Calculated properties

We ran HSE06 (relaxed in HSE06) + transition-state theory with r²SCAN prefactors on oxygen vacancy in amorphous In<sub>2</sub>O<sub>3</sub> (realization no. 6 of the 180-atom cell) (remark: a learned potential made the glass; not checked against measurements; the highest saddle's energy is only estimated; corrected for the glass's own relaxation) and found that its activation energy of diffusion for the defect in the +2 charge state, 100–400 °C is 1.05 eV and its log10 of the diffusion pre-exponential factor D<sub>0</sub> in cm²/s, charge state +2, 100 to 400 °C is -1.5.
We ran HSE06 (relaxed in HSE06) + transition-state theory with r²SCAN prefactors on hydrogen interstitial defect in a-Ga-Zn-O, Ga/Zn = 1/1 (realization no. 1 of the 162-atom cell) (remark: a learned potential made the glass; the activation energy is too high, to judge by measurements) and found that its activation energy of diffusion for the defect in the +1 charge state, 100–400 °C is 1.30 eV and its log10 of the diffusion pre-exponential factor D<sub>0</sub> in cm²/s, charge state +1, 100 to 400 °C is -0.5.